Computed values

Q: What does vdW-DF-cx give for RbMnVBr<sub>6</sub>(11-20) (P312, #149) (6.7 Å thick film)?
A: The IP is 5.62 eV.

Q: What does HSE12s give for MnRh6Al5 (Cmmm)?
A: The magnetization M is 0.41 μ_B/atom.

Q: What does GGA-PBEsol give for CaVB<sub>4</sub> (P6/mmm, #191)?
A: The bulk modulus B<sub>0</sub> is 191 GPa.

Task: estimate the r2SCAN+SOC result for Y<sub>2</sub>IrPd<sub>3</sub>Ga<sub>4</sub> (P-4m2, #115).
Answer: density of states N(E) averaged over approximately E<sub>F</sub> ± 0.4 eV 0.514 states/eV per atom

Task: estimate the r²SCAN result for the point defect C<sub>Ni</sub> in Ni<sub>2</sub>SiO<sub>4</sub> spinel (1 of 16 replaced).
Answer: energy of substitution 6.13 eV

Task: estimate the rVV10 result for a sheet of Nb2Te (P4/nmm) (1 layer).
Answer: energy of cleavage 0.57 J/m2

Task: estimate the PBEsol+D3(BJ) result for a sheet of GaSBr (Pmn21) (3 layers).
Answer: IP 6.55 eV

Task: estimate the HSE result for a (110) slab of TaNiGa (thickness of about 12 Å, with substitution of the outermost Ga by Sn).
Answer: electron work function 4.14 eV

In the lab, Na3Bi (hexagonal, P63/mmc) shows a formation enthalpy of -45.5 kcal/mol (298 K).
Q: What does DFT-LDA give for Na<sub>3</sub>Bi (P-3c1, #165) (remark: doubtful: it includes the strain energy of another functional's geometry)?
A: The formation energy per atom is -0.42 eV atom⁻¹.

Task: estimate the rVV10 result for a nanosheet of ScTl<sub>5</sub>S<sub>4</sub> (C2/m, #12) (2L).
Answer: effective mass of electrons 0.36 m₀

Q: What does SCAN+rVV10 give for RbCrSe<sub>2</sub>(11-20) (R3m, #160) (3.8 Å thick film)?
A: The magnetization M is 0.75 μ_B/atom.

Task: estimate the v2-sregTM result for Sc9ZrAl2 (P4/mmm).
Answer: density of states N(E) averaged over approximately E<sub>F</sub> ± 0.4 eV 1.317 states/eV per atom

Q: What does r²SCAN give for the point defect Zn<sub>Al</sub> (site 2 of 2) in Ag<sub>3</sub>CuAl<sub>2</sub> (P3m1, #156) (1 of 8 replaced)?
A: The density of states N(E) averaged over approximately E<sub>F</sub> ± 0.4 eV is 0.254 states/eV per atom.

Q: What does rVV10 give for WSnTe<sub>4</sub> (P1, #1)?
A: The lattice parameter along the a axis is 3.757 angstrom, the b-axis length is 6.939 angstrom, the unit cell dimension c is 7.462 angstrom, the mass density is 7.372 g/cm³, the average nearest-neighbour interatomic distance is 2.821 angstrom and the mean nearest-neighbour distance of Te is 2.779 angstrom.

Q: What does HSE give for the point defect Y<sub>Sn</sub><sup>0</sup> in Y<sub>4</sub>SnPTe<sub>2</sub> (P2/m, #10) (32 atoms per supercell, pure elements as reference) (remark: doubtful: it includes the strain energy of another functional's geometry)?
A: The E<sub>form</sub> is 4.70 eV.

Task: estimate the HSE06+D3(BJ) result for a sheet of Pd2GeO6 (C2/m) (3 layers).
Answer: calculated smallest valence-to-conduction band gap at the same k-point 3.274 eV and hole conductivity effective mass (directional harmonic mean) 2.236 m₀